{"formula": "otherwise H-passivated (110) surface of Si", "case": "band of the Si-H stretch of SiH bonded to three Si (4 modes per cell) beside the reacting site before the step GaCl3(g) → GaCl2* + Cl* (at two bonded surface atoms (bare Si and bare Si)), 1.3 nm² cell", "xc": "r2SCAN+rVV10", "lowest harmonic frequency in the band [cm⁻¹]": 2138, "ω_harm (highest mode of the band) [cm⁻¹]": 2156}
{"formula": "a-SiO2 with 4.1 surface OH sites per nm²", "case": "band of the O-H stretch of OH bonded to Si (2 modes per cell) at the reacting site after the step O-H* + O-HfBr3* → (O)2HfBr2* + HBr (earlier: HfBr4 binds at O-H and loses Br as HBr), 1.5 nm² cell", "xc": "r2SCAN+rVV10", "remark": "such values missed their lab check in r2SCAN+rVV10; one small patch, and a learned potential made the glass; the product may have lower forms", "lowest harmonic frequency in the band [cm⁻¹]": 3822, "ω_harm (highest mode of the band) [cm⁻¹]": 3835}
{"formula": "pristine Ru(0001) slab", "case": "band of the in-plane vibration of H bonded to three Ru (mixed with the up-and-down vibration of H bonded to three Ru; the higher in wavenumber of 2 such; 3 modes per cell) at the reacting site before the step SiH2* → SiH* + H* (earlier: SiH4 dissociates at its bond to H, then the fragment gives H to the face), 1.0 nm² cell", "xc": "r2SCAN+rVV10", "remark": "such values missed their lab check in r2SCAN+rVV10; one H had left the Si atom beforehand, which the equation doesn't show", "lowest harmonic frequency in the band [cm⁻¹]": 742, "ω_harm (highest mode of the band) [cm⁻¹]": 765}
{"formula": "pristine Ir(111) slab", "case": "band of the antisymmetric deformation of CH3 bonded to Si (6 modes per cell) at the reacting site before the step SiMe3* → SiMe2* + Me* (earlier: SiMe3(NMe2) dissociates at its bond to NMe2), 1.0 nm² cell", "xc": "r2SCAN+rVV10", "remark": "such values missed their lab check in r2SCAN+rVV10", "lowest harmonic frequency in the band [cm⁻¹]": 1415, "ω_harm (highest mode of the band) [cm⁻¹]": 1445}
{"formula": "β-Si3N4(0001) covered with NH2 (6.0 nm⁻²) and NH (6.0 nm⁻²)", "case": "band of the bend of NH bonded to two Si (the higher in wavenumber of 2 such; 3 modes per cell) at the reacting site after the step N-H* + SiHCl3 → N-SiHCl2* + HCl, 1.5 nm² cell", "xc": "r2SCAN+rVV10", "remark": "such values missed their lab check in r2SCAN+rVV10; the product may have lower forms", "lowest harmonic frequency in the band [cm⁻¹]": 1180, "ω_harm (highest mode of the band) [cm⁻¹]": 1236, "vibrational wavenumber (harmonic, probing field normal to the surface) [cm⁻¹]": 1223, "harmonic frequency ω as probed by a surface-parallel IR field [cm⁻¹]": 1195}
{"formula": "pristine Mo(110) slab", "case": "band of the umbrella of CH3 bonded to N (mixed with the antisymmetric deformation of CH3 bonded to Mo and Si; 2 modes per cell) at the reacting site after the step SiMe3(NMe2) → SiMe3* + NMe2*, 1.1 nm² cell", "xc": "r2SCAN+rVV10", "remark": "such values missed their lab check in r2SCAN+rVV10; the product may have lower forms", "lowest harmonic frequency in the band [cm⁻¹]": 1419, "ω_harm (highest mode of the band) [cm⁻¹]": 1445}
{"formula": "bare (10-10) surface of GaN", "case": "band of the antisymmetric deformation of CH3 bonded to Si (6 modes per cell) at the reacting site after the step SiMe3(NMe2) → SiMe3* + NMe2*, 1.0 nm² cell", "xc": "r2SCAN+rVV10", "remark": "the product may have lower forms", "lowest harmonic frequency in the band [cm⁻¹]": 1419, "ω_harm (highest mode of the band) [cm⁻¹]": 1471, "vibrational wavenumber (harmonic, probing field normal to the surface) [cm⁻¹]": 1467, "harmonic frequency ω as probed by a surface-parallel IR field [cm⁻¹]": 1435}
{"formula": "pristine Rh(111) slab", "case": "band of the C-H stretch of CH bonded to two C and Co (5 modes per cell) at the reacting site after the step CoCp(CO)2 → Co(C5H5)(CO)* + CO*, 1.0 nm² cell", "xc": "r2SCAN+rVV10", "remark": "such values missed their lab check in r2SCAN+rVV10; the product may have lower forms", "lowest harmonic frequency in the band [cm⁻¹]": 3191, "ω_harm (highest mode of the band) [cm⁻¹]": 3238}